DFT results

At the r2SCAN+rVV10 level, substitutional Bi on the Se site (BiSe) in cristobalite-like GeSe2 (space group I-42d) shows a Bader charge of the Bi atom in charge state +1 of 0.79 e, a Bader charge of the Bi atom in charge state 0 of 0.47 e and a Bader charge of the Bi atom in charge state -1 of 0.38 e.
At the RPBE level, Co-for-Al substitution at the Σ5 (310)[001] symmetric tilt grain boundary in RhAl of CsCl type (1 solute atom per 0.84 nm²) (remark: not checked against measurements) shows a Rice-Wang change in work of separation per solute atom, solute at its most stable site on either fracture surface (negative if embrittling) of 0.40 eV.
At the r2SCAN+rVV10 with HSE06 band edges level, Co on Al's site in Al2SbAs (space group P-4m2) (an ordered alloy) (remark: this method missed its lab check) shows a most positive stable charge of 0.00 e and a lowest stable defect charge state of -1 e.
According to PBE0-D3(BJ)//ωB97X-D3(BJ), the gas-phase dissociative electron attachment e⁻ + SePhCl → SePh⁻ + Cl (remark: not checked against measurements) has a minimum energy thermochemically required for the reaction at 0 K of 0.34 eV.